DFT results

1. monoclinic hafnium oxide, C–Mg complex (C_O–Mg_Hf), charge 0, spin 1, on the O site with 3 Hf at a mean 2.08 Å, about C1 symmetry, nucleus: Hf with 6 O at 2.09 to 2.18 Å and 1 C at 2.34 Å, 2.34 Å from the atom with the most spin: DD-PBE0 on HSE06 geometries (remark: the ground state is unsure; the isotropic part lacks core polarization) isotropic hyperfine coupling constant of ¹⁷⁷Hf 52.2 MHz, ¹⁷⁷Hf dipolar HFC A_dip (A∥ = A_iso + 2A_dip) 5.06 MHz